Computed values

Within r²SCAN on HSE06 geometries, the Mg<sub>Si</sub>–Sc<sub>Si</sub> center in 4H-CSi in P6<sub>3</sub>mc (4H polytype, charge 0, spin 3/2, on the hexagonal site of Si and the quasi-cubic site of Si, about Cs symmetry, nucleus: Sc with 4 C at 2.10 to 2.15 Å, part of the defect, 2.1 Å from the atom with the most spin) (remark: transition-metal guests' couplings missed their lab check; the ground state is unsure) is found to have an isotropic ⁴⁵Sc hyperfine coupling a of 14.3 MHz and an axial ⁴⁵Sc hyperfine coupling b (A∥ = a + 2b) of 7.96 MHz.
Within PBEsol on HSE06 geometries, the Li<sub>Mg</sub>–Sc<sub>Mg</sub> center in B1 MgO (charge +1, spin 1/2, about Cs symmetry, nucleus: Sc with 6 O at 2.06 to 2.13 Å, part of the defect, 3.6 Å from the atom with the most spin) (remark: transition-metal guests' couplings missed their lab check; HSE06, which gave the structure, may spread the hole too far) is found to have an isotropic ⁴⁵Sc hyperfine coupling a of -1.06 MHz and an axial ⁴⁵Sc hyperfine coupling b (A∥ = a + 2b) of 0.15 MHz.